{"compound": "coherently strained Fe on Os(0001)", "method": "rev-vdW-DF2", "remark": "the same calculation in r2SCAN+rVV10 missed its lab check on wetting", "per-atom energy of deposited monolayer 1 relative to the unstrained bulk metal (negative if the film wets the substrate) [eV]": 0.08, "ΔEf (ML 2) per atom vs. unstrained bulk metal [eV]": 0.04, "ΔEf (ML 3) per atom vs. unstrained bulk metal [eV]": 0.24, "difference in surface energy between the 1 ML-covered and clean substrate, film atoms referenced to the bulk metal [J/m2]": 0.19, "mean adatom binding energy in the first ML, gas-phase atom reference (positive = bound) [eV]": 4.95, "first-monolayer subsurface energy relative to the surface overlayer, per atom (negative if burial is favoured) [eV]": 0.19}
{"compound": "coherently strained Re on Al(111)", "method": "RPBE", "remark": "the same calculation in r2SCAN+rVV10 missed its lab check on wetting", "per-atom energy of deposited monolayer 1 relative to the unstrained bulk metal (negative if the film wets the substrate) [eV]": 0.95, "ΔEf (ML 2) per atom vs. unstrained bulk metal [eV]": -0.44, "ΔEf (ML 3) per atom vs. unstrained bulk metal [eV]": 0.29, "difference in surface energy between the 1 ML-covered and clean substrate, film atoms referenced to the bulk metal [J/m2]": 2.13, "mean adatom binding energy in the first ML, gas-phase atom reference (positive = bound) [eV]": 6.09, "first-monolayer subsurface energy relative to the surface overlayer, per atom (negative if burial is favoured) [eV]": -0.97}
{"compound": "pseudomorphic Al on single-layer WS2", "method": "PBEsol", "remark": "the same calculation in r2SCAN+rVV10 missed its lab check on wetting", "per-atom energy of deposited monolayer 1 relative to the unstrained bulk metal (negative if the film wets the substrate) [eV]": 1.08, "ΔEf (ML 2) per atom vs. unstrained bulk metal [eV]": 0.21, "ΔEf (ML 3) per atom vs. unstrained bulk metal [eV]": 0.06, "difference in surface energy between the 1 ML-covered and clean substrate, film atoms referenced to the bulk metal [J/m2]": 2.02, "mean adatom binding energy in the first ML, gas-phase atom reference (positive = bound) [eV]": 2.73}
{"compound": "coherently strained Ag on Pt(110)", "method": "PBEsol", "remark": "the same calculation in r2SCAN+rVV10 missed its lab check on wetting", "per-atom energy of deposited monolayer 1 relative to the unstrained bulk metal (negative if the film wets the substrate) [eV]": -0.61, "ΔEf (ML 2) per atom vs. unstrained bulk metal [eV]": -0.03, "ΔEf (ML 3) per atom vs. unstrained bulk metal [eV]": -0.04, "difference in surface energy between the 1 ML-covered and clean substrate, film atoms referenced to the bulk metal [J/m2]": -0.89, "mean adatom binding energy in the first ML, gas-phase atom reference (positive = bound) [eV]": 3.69, "first-monolayer subsurface energy relative to the surface overlayer, per atom (negative if burial is favoured) [eV]": 0.76}
{"compound": "coherently strained Ir on V(100)", "method": "r²SCAN+rVV10", "remark": "this method missed its lab check on wetting; the slab's magnetism may be an artefact", "per-atom energy of deposited monolayer 1 relative to the unstrained bulk metal (negative if the film wets the substrate) [eV]": -1.12, "ΔEf (ML 2) per atom vs. unstrained bulk metal [eV]": 1.27, "ΔEf (ML 3) per atom vs. unstrained bulk metal [eV]": 0.12, "difference in surface energy between the 1 ML-covered and clean substrate, film atoms referenced to the bulk metal [J/m2]": -2.03, "mean adatom binding energy in the first ML, gas-phase atom reference (positive = bound) [eV]": 8.70, "first-monolayer subsurface energy relative to the surface overlayer, per atom (negative if burial is favoured) [eV]": -0.22}
{"compound": "pseudomorphic Hf overlayer on clean TiN(100)", "method": "rev-vdW-DF2", "remark": "the same calculation in r2SCAN+rVV10 missed its lab check on wetting", "per-atom energy of deposited monolayer 1 relative to the unstrained bulk metal (negative if the film wets the substrate) [eV]": 0.17, "ΔEf (ML 2) per atom vs. unstrained bulk metal [eV]": 0.00, "ΔEf (ML 3) per atom vs. unstrained bulk metal [eV]": 0.07, "difference in surface energy between the 1 ML-covered and clean substrate, film atoms referenced to the bulk metal [J/m2]": 0.30, "mean adatom binding energy in the first ML, gas-phase atom reference (positive = bound) [eV]": 6.31}
{"compound": "coherently strained Ta on Ru(0001)", "method": "RPBE", "remark": "the same calculation in r2SCAN+rVV10 missed its lab check on wetting", "per-atom energy of deposited monolayer 1 relative to the unstrained bulk metal (negative if the film wets the substrate) [eV]": 0.29, "ΔEf (ML 2) per atom vs. unstrained bulk metal [eV]": 0.30, "ΔEf (ML 3) per atom vs. unstrained bulk metal [eV]": 0.44, "difference in surface energy between the 1 ML-covered and clean substrate, film atoms referenced to the bulk metal [J/m2]": 0.71, "mean adatom binding energy in the first ML, gas-phase atom reference (positive = bound) [eV]": 7.19, "first-monolayer subsurface energy relative to the surface overlayer, per atom (negative if burial is favoured) [eV]": -0.21}
{"compound": "coherent Cu/Co(100) film-substrate system with Cu strained to an fcc Co substrate", "method": "RPBE", "remark": "the same calculation in r2SCAN+rVV10 missed its lab check on wetting", "per-atom energy of deposited monolayer 1 relative to the unstrained bulk metal (negative if the film wets the substrate) [eV]": -0.20, "ΔEf (ML 2) per atom vs. unstrained bulk metal [eV]": 0.01, "ΔEf (ML 3) per atom vs. unstrained bulk metal [eV]": 0.00, "difference in surface energy between the 1 ML-covered and clean substrate, film atoms referenced to the bulk metal [J/m2]": -0.50, "mean adatom binding energy in the first ML, gas-phase atom reference (positive = bound) [eV]": 3.24, "first-monolayer subsurface energy relative to the surface overlayer, per atom (negative if burial is favoured) [eV]": 0.58}
{"compound": "coherently strained Pd on V(110)", "method": "r²SCAN+rVV10", "remark": "this method missed its lab check on wetting; the program warned about an electronic state; the slab's magnetism may be an artefact; this method wrongly makes the bulk metal magnetic", "per-atom energy of deposited monolayer 1 relative to the unstrained bulk metal (negative if the film wets the substrate) [eV]": -0.91, "difference in surface energy between the 1 ML-covered and clean substrate, film atoms referenced to the bulk metal [J/m2]": -2.32}
{"compound": "coherently strained V on Ta(100)", "method": "RPBE", "remark": "the same calculation in r2SCAN+rVV10 missed its lab check on wetting", "per-atom energy of deposited monolayer 1 relative to the unstrained bulk metal (negative if the film wets the substrate) [eV]": 0.01, "ΔEf (ML 2) per atom vs. unstrained bulk metal [eV]": 0.14, "ΔEf (ML 3) per atom vs. unstrained bulk metal [eV]": 0.13, "difference in surface energy between the 1 ML-covered and clean substrate, film atoms referenced to the bulk metal [J/m2]": 0.01, "mean adatom binding energy in the first ML, gas-phase atom reference (positive = bound) [eV]": 4.83, "first-monolayer subsurface energy relative to the surface overlayer, per atom (negative if burial is favoured) [eV]": 0.04}
{"compound": "coherently strained Ag on Os(0001)", "method": "PBEsol", "remark": "the same calculation in r2SCAN+rVV10 missed its lab check on wetting", "per-atom energy of deposited monolayer 1 relative to the unstrained bulk metal (negative if the film wets the substrate) [eV]": -0.33, "ΔEf (ML 2) per atom vs. unstrained bulk metal [eV]": 0.00, "ΔEf (ML 3) per atom vs. unstrained bulk metal [eV]": 0.07, "difference in surface energy between the 1 ML-covered and clean substrate, film atoms referenced to the bulk metal [J/m2]": -0.82, "mean adatom binding energy in the first ML, gas-phase atom reference (positive = bound) [eV]": 3.42, "first-monolayer subsurface energy relative to the surface overlayer, per atom (negative if burial is favoured) [eV]": 1.70}
{"compound": "coherently strained Cu on Au(100)", "method": "RPBE", "remark": "the same calculation in r2SCAN+rVV10 missed its lab check on wetting", "per-atom energy of deposited monolayer 1 relative to the unstrained bulk metal (negative if the film wets the substrate) [eV]": 0.30, "ΔEf (ML 2) per atom vs. unstrained bulk metal [eV]": 0.06, "ΔEf (ML 3) per atom vs. unstrained bulk metal [eV]": 0.04, "difference in surface energy between the 1 ML-covered and clean substrate, film atoms referenced to the bulk metal [J/m2]": 0.54, "mean adatom binding energy in the first ML, gas-phase atom reference (positive = bound) [eV]": 2.74, "first-monolayer subsurface energy relative to the surface overlayer, per atom (negative if burial is favoured) [eV]": -0.49}
{"compound": "pseudomorphic Pt on Hf(0001)", "method": "r²SCAN+rVV10", "remark": "this method missed its lab check on wetting; the slab's magnetism may be an artefact", "per-atom energy of deposited monolayer 1 relative to the unstrained bulk metal (negative if the film wets the substrate) [eV]": -1.33, "ΔEf (ML 2) per atom vs. unstrained bulk metal [eV]": 1.03, "ΔEf (ML 3) per atom vs. unstrained bulk metal [eV]": 0.49, "difference in surface energy between the 1 ML-covered and clean substrate, film atoms referenced to the bulk metal [J/m2]": -2.43, "mean adatom binding energy in the first ML, gas-phase atom reference (positive = bound) [eV]": 7.44, "first-monolayer subsurface energy relative to the surface overlayer, per atom (negative if burial is favoured) [eV]": 0.17}
{"compound": "pseudomorphic Fe on Pt(110)", "method": "PBEsol", "remark": "the same calculation in r2SCAN+rVV10 missed its lab check on wetting", "per-atom energy of deposited monolayer 1 relative to the unstrained bulk metal (negative if the film wets the substrate) [eV]": -0.41, "ΔEf (ML 2) per atom vs. unstrained bulk metal [eV]": 0.76, "ΔEf (ML 3) per atom vs. unstrained bulk metal [eV]": -0.01, "difference in surface energy between the 1 ML-covered and clean substrate, film atoms referenced to the bulk metal [J/m2]": -0.60, "mean adatom binding energy in the first ML, gas-phase atom reference (positive = bound) [eV]": 6.06, "first-monolayer subsurface energy relative to the surface overlayer, per atom (negative if burial is favoured) [eV]": 0.02}
{"compound": "pseudomorphic Rh on bare TiN(100)", "method": "PBEsol", "remark": "the same calculation in r2SCAN+rVV10 missed its lab check on wetting", "per-atom energy of deposited monolayer 1 relative to the unstrained bulk metal (negative if the film wets the substrate) [eV]": 1.14, "ΔEf (ML 2) per atom vs. unstrained bulk metal [eV]": 0.39, "ΔEf (ML 3) per atom vs. unstrained bulk metal [eV]": 0.18, "difference in surface energy between the 1 ML-covered and clean substrate, film atoms referenced to the bulk metal [J/m2]": 2.04, "mean adatom binding energy in the first ML, gas-phase atom reference (positive = bound) [eV]": 5.54}
{"compound": "coherently strained Co on V(110)", "method": "RPBE", "remark": "the same calculation in r2SCAN+rVV10 missed its lab check on wetting", "per-atom energy of deposited monolayer 1 relative to the unstrained bulk metal (negative if the film wets the substrate) [eV]": -0.25, "ΔEf (ML 2) per atom vs. unstrained bulk metal [eV]": 0.21, "difference in surface energy between the 1 ML-covered and clean substrate, film atoms referenced to the bulk metal [J/m2]": -0.62, "mean adatom binding energy in the first ML, gas-phase atom reference (positive = bound) [eV]": 4.60, "first-monolayer subsurface energy relative to the surface overlayer, per atom (negative if burial is favoured) [eV]": 0.32}
{"compound": "pseudomorphic Mo overlayer on clean TiN(100)", "method": "rev-vdW-DF2", "remark": "the same calculation in r2SCAN+rVV10 missed its lab check on wetting", "per-atom energy of deposited monolayer 1 relative to the unstrained bulk metal (negative if the film wets the substrate) [eV]": 1.60, "ΔEf (ML 2) per atom vs. unstrained bulk metal [eV]": -0.21, "ΔEf (ML 3) per atom vs. unstrained bulk metal [eV]": 0.27, "difference in surface energy between the 1 ML-covered and clean substrate, film atoms referenced to the bulk metal [J/m2]": 2.88, "mean adatom binding energy in the first ML, gas-phase atom reference (positive = bound) [eV]": 5.16}
{"compound": "coherently strained Ru on Nb(110)", "method": "r²SCAN+rVV10", "remark": "this method missed its lab check on wetting", "per-atom energy of deposited monolayer 1 relative to the unstrained bulk metal (negative if the film wets the substrate) [eV]": 0.09, "ΔEf (ML 2) per atom vs. unstrained bulk metal [eV]": 0.81, "ΔEf (ML 3) per atom vs. unstrained bulk metal [eV]": 0.42, "difference in surface energy between the 1 ML-covered and clean substrate, film atoms referenced to the bulk metal [J/m2]": 0.18, "mean adatom binding energy in the first ML, gas-phase atom reference (positive = bound) [eV]": 6.58, "first-monolayer subsurface energy relative to the surface overlayer, per atom (negative if burial is favoured) [eV]": -0.14}
{"compound": "coherently strained Ir on Cu(111)", "method": "rev-vdW-DF2", "remark": "the same calculation in r2SCAN+rVV10 missed its lab check on wetting", "per-atom energy of deposited monolayer 1 relative to the unstrained bulk metal (negative if the film wets the substrate) [eV]": 0.48, "difference in surface energy between the 1 ML-covered and clean substrate, film atoms referenced to the bulk metal [J/m2]": 1.35, "mean adatom binding energy in the first ML, gas-phase atom reference (positive = bound) [eV]": 7.23, "first-monolayer subsurface energy relative to the surface overlayer, per atom (negative if burial is favoured) [eV]": 0.03}
{"compound": "pseudomorphic Os on Rh(100)", "method": "RPBE", "remark": "the same calculation in r2SCAN+rVV10 missed its lab check on wetting", "per-atom energy of deposited monolayer 1 relative to the unstrained bulk metal (negative if the film wets the substrate) [eV]": 0.80, "ΔEf (ML 2) per atom vs. unstrained bulk metal [eV]": 0.01, "ΔEf (ML 3) per atom vs. unstrained bulk metal [eV]": 0.19, "difference in surface energy between the 1 ML-covered and clean substrate, film atoms referenced to the bulk metal [J/m2]": 1.73, "mean adatom binding energy in the first ML, gas-phase atom reference (positive = bound) [eV]": 6.79, "first-monolayer subsurface energy relative to the surface overlayer, per atom (negative if burial is favoured) [eV]": -0.83}
{"compound": "coherently strained Pt on Al(111)", "method": "r²SCAN+rVV10", "remark": "this method missed its lab check on wetting", "per-atom energy of deposited monolayer 1 relative to the unstrained bulk metal (negative if the film wets the substrate) [eV]": -0.82, "ΔEf (ML 2) per atom vs. unstrained bulk metal [eV]": 0.20, "ΔEf (ML 3) per atom vs. unstrained bulk metal [eV]": 0.18, "difference in surface energy between the 1 ML-covered and clean substrate, film atoms referenced to the bulk metal [J/m2]": -1.90, "mean adatom binding energy in the first ML, gas-phase atom reference (positive = bound) [eV]": 6.93, "first-monolayer subsurface energy relative to the surface overlayer, per atom (negative if burial is favoured) [eV]": -0.59}
{"compound": "coherently strained Al on Os(0001)", "method": "PBEsol", "remark": "the same calculation in r2SCAN+rVV10 missed its lab check on wetting", "per-atom energy of deposited monolayer 1 relative to the unstrained bulk metal (negative if the film wets the substrate) [eV]": -0.98, "ΔEf (ML 2) per atom vs. unstrained bulk metal [eV]": -0.22, "ΔEf (ML 3) per atom vs. unstrained bulk metal [eV]": 0.15, "difference in surface energy between the 1 ML-covered and clean substrate, film atoms referenced to the bulk metal [J/m2]": -2.44, "mean adatom binding energy in the first ML, gas-phase atom reference (positive = bound) [eV]": 4.79, "first-monolayer subsurface energy relative to the surface overlayer, per atom (negative if burial is favoured) [eV]": 0.38}
{"compound": "coherently strained Re on Au(111)", "method": "RPBE", "remark": "the same calculation in r2SCAN+rVV10 missed its lab check on wetting", "per-atom energy of deposited monolayer 1 relative to the unstrained bulk metal (negative if the film wets the substrate) [eV]": 2.22, "ΔEf (ML 2) per atom vs. unstrained bulk metal [eV]": -0.75, "ΔEf (ML 3) per atom vs. unstrained bulk metal [eV]": 0.55, "difference in surface energy between the 1 ML-covered and clean substrate, film atoms referenced to the bulk metal [J/m2]": 4.65, "mean adatom binding energy in the first ML, gas-phase atom reference (positive = bound) [eV]": 4.83, "first-monolayer subsurface energy relative to the surface overlayer, per atom (negative if burial is favoured) [eV]": -0.73}
{"compound": "coherently strained W on Nb(110)", "method": "r²SCAN+rVV10", "remark": "this method missed its lab check on wetting", "per-atom energy of deposited monolayer 1 relative to the unstrained bulk metal (negative if the film wets the substrate) [eV]": 0.65, "ΔEf (ML 2) per atom vs. unstrained bulk metal [eV]": 0.05, "ΔEf (ML 3) per atom vs. unstrained bulk metal [eV]": 0.12, "difference in surface energy between the 1 ML-covered and clean substrate, film atoms referenced to the bulk metal [J/m2]": 1.35, "mean adatom binding energy in the first ML, gas-phase atom reference (positive = bound) [eV]": 7.71, "first-monolayer subsurface energy relative to the surface overlayer, per atom (negative if burial is favoured) [eV]": -0.61}
{"compound": "coherently strained Au on Ir(111)", "method": "rev-vdW-DF2", "remark": "the same calculation in r2SCAN+rVV10 missed its lab check on wetting", "per-atom energy of deposited monolayer 1 relative to the unstrained bulk metal (negative if the film wets the substrate) [eV]": -0.27, "ΔEf (ML 2) per atom vs. unstrained bulk metal [eV]": 0.03, "ΔEf (ML 3) per atom vs. unstrained bulk metal [eV]": 0.10, "difference in surface energy between the 1 ML-covered and clean substrate, film atoms referenced to the bulk metal [J/m2]": -0.67, "mean adatom binding energy in the first ML, gas-phase atom reference (positive = bound) [eV]": 3.64, "first-monolayer subsurface energy relative to the surface overlayer, per atom (negative if burial is favoured) [eV]": 1.07}
{"compound": "pseudomorphic Fe on fcc Co(110)", "method": "RPBE", "remark": "the same calculation in r2SCAN+rVV10 missed its lab check on wetting", "per-atom energy of deposited monolayer 1 relative to the unstrained bulk metal (negative if the film wets the substrate) [eV]": -0.03, "ΔEf (ML 2) per atom vs. unstrained bulk metal [eV]": 0.15, "ΔEf (ML 3) per atom vs. unstrained bulk metal [eV]": 0.06, "difference in surface energy between the 1 ML-covered and clean substrate, film atoms referenced to the bulk metal [J/m2]": -0.06, "mean adatom binding energy in the first ML, gas-phase atom reference (positive = bound) [eV]": 4.30, "first-monolayer subsurface energy relative to the surface overlayer, per atom (negative if burial is favoured) [eV]": 0.09}
{"compound": "coherently strained Ag on W(100)", "method": "r²SCAN+rVV10", "remark": "this method missed its lab check on wetting; the slab's magnetism may be an artefact", "per-atom energy of deposited monolayer 1 relative to the unstrained bulk metal (negative if the film wets the substrate) [eV]": -0.53, "ΔEf (ML 2) per atom vs. unstrained bulk metal [eV]": -0.09, "ΔEf (ML 3) per atom vs. unstrained bulk metal [eV]": 0.01, "difference in surface energy between the 1 ML-covered and clean substrate, film atoms referenced to the bulk metal [J/m2]": -0.84, "mean adatom binding energy in the first ML, gas-phase atom reference (positive = bound) [eV]": 3.70, "first-monolayer subsurface energy relative to the surface overlayer, per atom (negative if burial is favoured) [eV]": 3.37}
{"compound": "coherently strained Pd on Ta(100)", "method": "rev-vdW-DF2", "remark": "the same calculation in r2SCAN+rVV10 missed its lab check on wetting", "per-atom energy of deposited monolayer 1 relative to the unstrained bulk metal (negative if the film wets the substrate) [eV]": -1.39, "ΔEf (ML 2) per atom vs. unstrained bulk metal [eV]": -0.26, "ΔEf (ML 3) per atom vs. unstrained bulk metal [eV]": 0.18, "difference in surface energy between the 1 ML-covered and clean substrate, film atoms referenced to the bulk metal [J/m2]": -2.05, "mean adatom binding energy in the first ML, gas-phase atom reference (positive = bound) [eV]": 5.42, "first-monolayer subsurface energy relative to the surface overlayer, per atom (negative if burial is favoured) [eV]": 1.66}
{"compound": "coherently strained Ru on Pd(100)", "method": "PBEsol", "remark": "the same calculation in r2SCAN+rVV10 missed its lab check on wetting", "per-atom energy of deposited monolayer 1 relative to the unstrained bulk metal (negative if the film wets the substrate) [eV]": 1.12, "ΔEf (ML 2) per atom vs. unstrained bulk metal [eV]": -0.25, "ΔEf (ML 3) per atom vs. unstrained bulk metal [eV]": 0.38, "difference in surface energy between the 1 ML-covered and clean substrate, film atoms referenced to the bulk metal [J/m2]": 2.40, "mean adatom binding energy in the first ML, gas-phase atom reference (positive = bound) [eV]": 6.64, "first-monolayer subsurface energy relative to the surface overlayer, per atom (negative if burial is favoured) [eV]": -0.82}
{"compound": "coherently strained Pt on Pd(110)", "method": "r²SCAN+rVV10", "remark": "this method missed its lab check on wetting; the program warned about an electronic state; the slab's magnetism may be an artefact", "per-atom energy of deposited monolayer 1 relative to the unstrained bulk metal (negative if the film wets the substrate) [eV]": 0.22, "ΔEf (ML 2) per atom vs. unstrained bulk metal [eV]": -0.05, "ΔEf (ML 3) per atom vs. unstrained bulk metal [eV]": 0.01, "difference in surface energy between the 1 ML-covered and clean substrate, film atoms referenced to the bulk metal [J/m2]": 0.32, "mean adatom binding energy in the first ML, gas-phase atom reference (positive = bound) [eV]": 5.89, "first-monolayer subsurface energy relative to the surface overlayer, per atom (negative if burial is favoured) [eV]": -0.30}
{"compound": "coherently strained Zn on Rh(110)", "method": "r²SCAN+rVV10", "remark": "this method missed its lab check on wetting; the slab's magnetism may be an artefact", "per-atom energy of deposited monolayer 1 relative to the unstrained bulk metal (negative if the film wets the substrate) [eV]": -1.40, "ΔEf (ML 2) per atom vs. unstrained bulk metal [eV]": -0.02, "ΔEf (ML 3) per atom vs. unstrained bulk metal [eV]": -0.13, "difference in surface energy between the 1 ML-covered and clean substrate, film atoms referenced to the bulk metal [J/m2]": -2.21, "mean adatom binding energy in the first ML, gas-phase atom reference (positive = bound) [eV]": 3.09, "first-monolayer subsurface energy relative to the surface overlayer, per atom (negative if burial is favoured) [eV]": 0.67}
{"compound": "coherently strained Mo on Rh(111)", "method": "rev-vdW-DF2", "remark": "the same calculation in r2SCAN+rVV10 missed its lab check on wetting", "per-atom energy of deposited monolayer 1 relative to the unstrained bulk metal (negative if the film wets the substrate) [eV]": 0.17, "ΔEf (ML 2) per atom vs. unstrained bulk metal [eV]": 0.31, "ΔEf (ML 3) per atom vs. unstrained bulk metal [eV]": 0.38, "difference in surface energy between the 1 ML-covered and clean substrate, film atoms referenced to the bulk metal [J/m2]": 0.44, "mean adatom binding energy in the first ML, gas-phase atom reference (positive = bound) [eV]": 6.59, "first-monolayer subsurface energy relative to the surface overlayer, per atom (negative if burial is favoured) [eV]": -0.82}